Simulation summary

DFT-r2SCAN predicts that rhombohedral La2NSe in R3m, No. 160 has an average Bader volume per La atom of 22.6 Å^3, an average Bader volume per N atom of 17.3 Å^3 and an average Bader volume per Se atom of 30.9 Å^3.

DFT-r2SCAN predicts that orthorhombic Sc3Au2Ga3 in Cmcm, No. 63 has an average Bader volume per Sc atom of 12.0 Å^3, an average Bader volume per Au atom of 26.9 Å^3 and an average Bader volume per Ga atom of 20.2 Å^3.

r2SCAN+rVV10 gives orthorhombic Sr2InTeSe5 in Cmc21, No. 36 an average Bader volume per Sr atom of 20.0 Å^3, an average Bader volume per In atom of 19.9 Å^3, an average Bader volume per Te atom of 25.7 Å^3 and an average Bader volume per Se atom of 33.7 Å^3.

r2SCAN+U gives orthorhombic Ni3OF5 in Amm2, No. 38 an average Bader volume per Ni atom of 8.6 Å^3, an average Bader volume per O atom of 12.3 Å^3 and an average Bader volume per F atom of 12.2 Å^3.